DFT results

Crystal  Symmetry  System  Functional  Remark  Result
1T-palladium ditelluride  -  dilute V impurity  r²SCAN+rVV10  it replaces Pd  enthalpy of solution at saturation 0.62 eV; solute relaxation volume 0.9 Å³ per solute atom; solute magnetic moment 2.2 μ_B
Ni3 Pd1 Si4  P2₁/m, no. 11  dilute Ru impurity  r2SCAN meta-GGA  it replaces Pd  enthalpy of solution at saturation 0.07 eV; solute relaxation volume -1.8 Å³ per solute atom
ε-HfH2  I4/mmm  dilute Mn solute  r2SCAN meta-GGA  it replaces Hf  enthalpy of solution at saturation 1.18 eV; solute relaxation volume -3.3 Å³ per solute atom; solute magnetic moment 3.4 μ_B
Al3 C8 V12  P6₃/mcm, no. 193  dilute Cu impurity  r2SCAN meta-GGA  it replaces Al  enthalpy of solution at saturation 0.28 eV; solute relaxation volume -0.8 Å³ per solute atom